DFT results

Within DFT-PBEsol, TiNbAsSe(011) in #26 is found to have a surface energy σ of 1.2 J/m^2.
Within DFT-r2SCAN, the (013) surface of WFeB in Pnma is found to have a surface energy σ of 3.4 J/m^2.
Co₂Be(001) in #62 was studied in DFT-r2SCAN (remark: perhaps lowered by a distortion), where its surface energy σ equals 2.2 J/m^2.
Within DFT-r2SCAN, the (511) surface of SrO2 in Pa-3 (remark: perhaps lowered by a distortion) is found to have a surface energy σ of 0.6 J/m^2.